LaSb5O12 (R-3m, #166), scandium on the lanthanum site, 1 in 4 / SG4 / substitution energy: 2.52 eV
SrZn5 (P6/mmm, #191), zirconium on the strontium site, 1 in 6 / r²SCAN / substitution energy: 0.49 eV
AlBNP (R3m, #160), zinc on the aluminum site, 1 in 13 / LDA (remark: doubtful: it includes the strain energy of another functional's geometry) / substitution energy: 1.89 eV
germanium disulphide (I-42d, #122), bismuth on the sulfur site, 1 in 20 / AM05 (remark: doubtful: it includes the strain energy of another functional's geometry) / substitution energy: 1.33 eV
rocksalt hafnium(III) nitride (Fm-3m, #225), platinum on the hafnium site, 1 in 16 / PET-OMAD-S (machine-learned potential) / substitution energy: 5.70 eV
Pt5GaP (P4/mmm, #123), silver on the gallium site, 1 in 4 / r2SCAN+SOC (remark: doubtful: it includes the strain energy of another functional's geometry) / substitution energy: 1.59 eV
dirhodium trioxide (Pbcn, #60), selenium on the oxygen site (site 1 of 2), 1 in 24 / SevenNet-0 (machine-learned potential) / substitution energy: 3.57 eV
Au3Cu (Pm-3m, #221), gallium on the copper site, 1 in 8 / PBEsol / substitution energy: -0.32 eV
rocksalt gallium mononitride (Fm-3m, #225), beryllium on the gallium site, 1 in 27 / LDA (remark: doubtful: it includes the strain energy of another functional's geometry) / substitution energy: 0.64 eV
CoFe (Pm-3m, #221), rhodium on the iron site, 1 in 16 / PBEsol / substitution energy: 0.34 eV
trimanganese silicide (Fm-3m, #225), iron on the silicon site, 1 in 8 / r2SCAN+rVV10 (remark: doubtful: the cells may be in different spin or electronic states, so their differences needn't come from the stated change) / substitution energy: 4.81 eV
WAlO4 (C2/m, #12), rhenium on the tungsten site, 1 in 6 / LDA (remark: doubtful: it includes the strain energy of another functional's geometry) / substitution energy: 2.12 eV
LaNi6Ge4 (P-6m2, #187), indium on the germanium site (9-fold site), 1 in 12 / SOGGA / substitution energy: 1.36 eV
HHgOF (P2_12_12_1, #19), bromine on the oxygen site, 1 in 8 / MACE-MPA-0+D3(BJ) (machine-learned potential) / substitution energy: 1.50 eV
Ca3Mg7Ag4 (C2/m), Pb substituting for Mg (site 4 of 4), 1 in 21 / MACE-MPA-0 (machine-learned potential) / substitution energy: -0.20 eV
Y4ZrSi3 (P-31m, #162), hafnium on the zirconium site, 1 in 4 / SCAN (remark: doubtful: it includes the strain energy of another functional's geometry) / substitution energy: 0.27 eV
infinite-layer barium cuprate, nitrogen on the oxygen site, 1 in 16 / optB88-vdW (remark: doubtful: it includes the strain energy of another functional's geometry) / substitution energy: 4.23 eV
cubic potassium metatantalate, zirconium on the tantalum site, 1 in 8 / r²SCAN / substitution energy: 1.31 eV
ZnInGeN3 (P2_1, #4), silicon on the germanium site, 1 in 6 / SevenNet-l3i5 (machine-learned potential) / substitution energy: -2.16 eV
Ca2LaCu4Si4 (C2/m, #12), manganese on the copper site (3-fold site), 1 in 12 / MACE-MPA-0 (machine-learned potential) / substitution energy: 0.91 eV
Be3ZnSe4 (P-43m, #215), bismuth on the selenium site, 1 in 32 / r²SCAN / substitution energy: 3.85 eV
4H(b)-tantalum(IV) selenide, ruthenium on the tantalum site (site 2 of 2), 1 in 12 / optB88-vdW (remark: doubtful: it includes the strain energy of another functional's geometry) / substitution energy: 0.92 eV
K2Cu3Ge5O14 (P-1, #2), gallium on the germanium site (site 3 of 3), 1 in 5 / MS0 (remark: doubtful: it includes the strain energy of another functional's geometry) / substitution energy: 0.61 eV
Si7C3 (Cm, #8), aluminum on the silicon site (site 4 of 7), 1 in 21 / LDA (remark: doubtful: it includes the strain energy of another functional's geometry) / substitution energy: -0.27 eV
In2GaP3 (Pmn2_1, #31), germanium on the gallium site, 1 in 4 / MACE-MPA-0 (machine-learned potential) / substitution energy: 1.24 eV
CaNi2O5 (Pmmn, #59), platinum on the nickel site, 1 in 8 / r²SCAN / substitution energy: 2.15 eV
Ni6ZnAl8 (R-3), Cu substituting for Al (11-fold site), 1 in 16 / PBEsol / substitution energy: 1.44 eV
Mg4AuCu (I422, #97), silver on the copper site, 1 in 4 / r²SCAN / substitution energy: -0.08 eV
Ti2InN MAX phase, iron on the titanium site, 1 in 16 / r²SCAN / substitution energy: 2.57 eV
PtNi3GeSi3 (R3), Pd substituting for Pt, 1 in 4 / OFR2 (remark: doubtful: it includes the strain energy of another functional's geometry) / substitution energy: 0.03 eV
MgTiZn6 (P4/mmm), Ca substituting for Mg, 1 in 4 / PBEsol / substitution energy: 0.24 eV
rutile nickelous fluoride, oxygen on the fluorine site, 1 in 16 / BEEF-vdW (remark: doubtful: it includes the strain energy of another functional's geometry) / substitution energy: 2.36 eV